Computed values

1. a Ga vacancy with added 2 H near the interface of amorphous Al2O3 on amorphous InGa3Zn2O8, 2.2 Å into the amorphous InGa3Zn2O8 from interface 1: r2SCAN (remark: one site in one model; the defect moves or rebonds away from this site; not checked against measurements) binding energy (positive if bound) relative to 2 free H atoms (Fermi level at mid-gap of amorphous InGa3Zn2O8) 8.76 eV, binding energy (positive if bound) relative to 2 free H atoms (Fermi level at the CBM of amorphous InGa3Zn2O8) 7.05 eV